1. GeSSe3 (P-1): r²SCAN+rVV10 E_form -0.15 eV/atom
2. B48LiMgMn3Si8 (Pm): r²SCAN E_form -0.10 eV/atom
3. O6Sn2Ta (Cmmm): r²SCAN+rVV10 E_form -2.26 eV/atom
4. Be2Lu3Si3 (Cmcm): r²SCAN E_form -0.57 eV/atom
5. AsLa4O2 (P3): r²SCAN+rVV10 E_form -2.26 eV/atom
6. FeNbSn (F-43m): r²SCAN E_form -0.03 eV/atom
7. Mn3Al5 (I-42d): r²SCAN E_form -0.26 eV/atom
8. CuZnAlSe3 (C2221): r²SCAN E_form -0.78 eV/atom
9. AgBi2RbSn (I4mm): r²SCAN+rVV10 E_form -0.20 eV/atom
10. InTi4N5 (P-31m): r²SCAN E_form -1.56 eV/atom
11. AuRuF7 (P21/c): r²SCAN+rVV10 E_form -1.64 eV/atom
12. SbTaTe6V (P-1): r²SCAN+rVV10 E_form -0.32 eV/atom
13. Zn4Te3Se (P-43m): r²SCAN E_form -0.62 eV/atom
14. O5Sr3V (P4/ncc): r²SCAN+U E_form -2.98 eV/atom
15. Hf4LaMo2 (P3): r²SCAN E_form 0.00 eV/atom
16. GaSe (I-4): vdW-DF-cx E_form -0.42 eV/atom; vs measured: GaSe (phase not stated): formation enthalpy -146.4 kJ/mol (298 K)
17. Y4Ge (P21/c): r²SCAN E_form -0.45 eV/atom
18. HfInGa2 (Pmm2), no spin: r²SCAN E_form -0.36 eV/atom
19. Rh2S6SiZn (C2/m): r²SCAN+rVV10 E_form -0.74 eV/atom
20. CuFeGe4Sr4Zn2 (P3m1): r²SCAN E_form -0.49 eV/atom
21. Fe2Te3 (C2/m): r²SCAN+rVV10 E_form -0.01 eV/atom
22. filled skutterudite BaFe4Sb12: r²SCAN E_form -0.12 eV/atom
23. BiSZr2 (R-3m): r²SCAN E_form -1.05 eV/atom
24. AlMnO4Sc (R3m): r²SCAN+U E_form -3.16 eV/atom
25. As5Mo3 (P-4n2): r²SCAN+rVV10 E_form -0.09 eV/atom
26. CuNiPd2 (Fm-3m): r²SCAN E_form -0.02 eV/atom
27. ErHOSe (Pnma): r²SCAN+rVV10 E_form -2.23 eV/atom
28. B2MnO8Si2 (Pnma): r²SCAN+U E_form -2.77 eV/atom
29. B2CoO5Zn (C2/c): r²SCAN+U E_form -2.14 eV/atom
30. BaCuF7La (P1): r²SCAN E_form -3.58 eV/atom
31. N3Nd2Zr3 (P42/m), spin-restricted: r²SCAN E_form -1.36 eV/atom
32. MgAlSb (Cmcm): r²SCAN+rVV10 E_form -0.13 eV/atom